When FeSi3 (Cmmm, No. 65) is calculated with r²SCAN (remark: the magnetic order is undecided), the site magnetic moment (max.) is 0.16 μ_B, the μ_0M_s is 0.00 T, the absolute value of the spin polarization at E_F is 0.00 % and the E(lowest non-FM order) − E(FM) is -1 meV per magnetic atom.

When Cu2NiWO5 (P4/nmm, No. 129) is calculated with r2SCAN+U, the site magnetic moment (max.) is 1.68 μ_B, the μ_0M_s is 0.00 T, the absolute value of the spin polarization at E_F is 0.00 % and the E(lowest non-FM order) − E(FM) is -10 meV per magnetic atom.